DFT results

PET-MAD-S 1.6 (machine-learned potential) run on Mo-Ir-Cu-Al compound MoIrCuAl6 (Cm), copper-site lithium, 1-in-4 replacement finished: substitution energy E_sub = 1.13 eV
rev-vdW-DF2 run on Hf3SSe3Te2 (Cm), nanosheet, 1-layer finished: DOS near E_F (about ±0.2 eV) = 0.186 states/eV per atom
PET-OMat-S (machine-learned potential) run on Mn2ZnS3 (manganese zinc sulfide) (Immm) (remark: not the ground state) finished: atomic volume = 17.2 Å³ per atom
HSE06@PBE run on Ga5AlN6 (gallium aluminum nitride) (P3m1) finished: calculated largest energy gap near the Fermi level = 3.491 eV, calculated HOMO-LUMO energy gap ΔE_HL = 3.491 eV
WC run on rock-salt TiN (Fm-3m) (remark: doubtful: the k-mesh, or the interpolation on it, may be too coarse) finished: DOS near E_F (about ±0.4 eV) = 0.410 states/eV per atom
SevenNet-l3i5+D3(BJ) (machine-learned potential) run on Bi2SnGeO7 (Imma) finished: E_form = -1.56 eV per atom
LDA run on gamma-InSe (R3m), sheet, 2 layers finished: cleavage energy E_cl = 0.17 J m-2
GGA-PBEsol run on Y-Al compound YAl2 (I4_1/amd) (remark: doubtful) finished: DOS near E_F (about ±0.4 eV) = 0.525 states/eV per atom
GGA-PBEsol run on HfTiC2 (R-3m), (10-10) surface, 3.7 Å film finished: calculated VBM–CBM gap = 0.40 eV
GGA-PBE run on D022-TiGa3 (I4/mmm), (100) surface plane, 5.7 Å slab finished: DOS near E_F (about ±0.2 eV) = 0.882 states/eV per atom
WC run on Sb2SeTe2, neutral antimony vacancy (next to 3 Se and 3 Te) in a sheet, cell size N_atoms = 35 (remark: doubtful) finished: work function = 5.59 eV
RPBE run on LuSF (R-3m), lutetium-site zirconium (next to 6 S), 12.5% Zr-doped (remark: doubtful: the moment doesn't fit the electron count, so bands are partly filled on this k-mesh) finished: calculated largest energy gap near the Fermi level = 1.718 eV, calculated HOMO-LUMO energy gap ΔE_HL = 0.000 eV
SevenNet-0+D3(BJ) (machine-learned potential) run on GaAl2P3 (gallium aluminum phosphide) (P3m1), neutral phosphorus-on-gallium antisite, pure-element reservoirs, 24-atom supercell finished: formation energy E_f = 1.32 eV
GGA-PBEsol run on rutile-type ZrO2 (P4_2/mnm), (001) surface plane, 8.1 Å slab finished: E_surf = 1.96 J m-2 [experiment: ZrO2 (monoclinic, P21/c): mean surface energy = 3.4 J/m² (surface enthalpy, anhydrous surface, averaged over facets, calorimetry on nanoparticles)]
LDA run on LiAsSe2 (C2/m), (110) surface plane, 5.4 Å slab finished: EA = 4.97 eV
SCAN run on Al2InGa3N3P3 (P31m), neutral Ga-on-Al antisite, 36-atom cell, from the pure elements (remark: doubtful: it includes the strain energy of another functional's geometry) finished: formation energy E_f = 1.58 eV